Computed values

Task: estimate the SevenNet-l3i5 (machine-learned potential) result for NbV<sub>3</sub>O<sub>8</sub> (Cmmm, No. 65).
Answer: shear modulus (Hill average) 65.14 GPa and Young's modulus (Hill average) 176.8 GPa